Computed values

formula & method & remark & static relative permittivity \\
\hline
73GeO2-19SiO2-8TeO2 glass (mol%) & r2SCAN & a learned potential made the glass & 6.02 \\
Zr0.39La0.24Al0.22Hf0.15O1.057N0.475 glass & r2SCAN & a learned potential made the glass & 22.3 \\
59Ta2O5–41Y2O3 glass (mol%) & r2SCAN & a learned potential made the glass & 19.7 \\